{"compound": "CH3CH(CH3)OH adsorbed on Rh(111) precovered with 6.0 Cl per nm²", "system": "1.01 nm² cell", "method": "rev-vdW-DF2", "shortest interfacial O–Rh bond, adsorbate O to surface Rh [Å]": 2.19, "adsorbate C–C bond length [Å]": 1.52, "intramolecular C–O bond length of the adsorbed species [Å]": 1.47}